crystal; system; functional; remark; attacked-In Bader charge [e]; partial charge (Bader) on the leaving O [e]; Bader effective charge of the F atom originating from the molecule [e]; partial charge (Bader) on the transferred H [e]
amorphous InGaZnO4; reaction In-O + HF → In-F + H-O of one molecule with one In-O bond, at one 2.1 Å bond picked for a low product, with the attacked In bonded to 5 O, and the leaving O to 2 In and 2 Zn at angles of 101°, 119° and 128° to the bond, in the product; r2SCAN+rVV10; "a learned potential made the glass; the molecule falls apart with no barrier; the attacked bond doesn't fully break"; 1.98; -1.28; -0.82; 0.62